Calculated properties

Q: What does HSE06 give for InAl4As2Sb3 (space group Cm) (+2% uniaxial strain along [010])?
A: The lattice constant a is 14.09 Å, the lattice constant b is 4.359 Å, the lattice constant c is 10.44 Å, the density is 4.407 g/cm³, the mean distance to the nearest neighbour is 2.573 Å and the shortest distance from In to its first shell of neighbours is 2.778 Å.

Task: estimate the PBEsol result for SrTiF6 (space group R-3m).
Answer: volume 12.9 Å³ per atom